Simulation summary

* B1 indium mononitride(110), 16.5 Å thick film: PBE+D4 E_vac − E_F 4.43 eV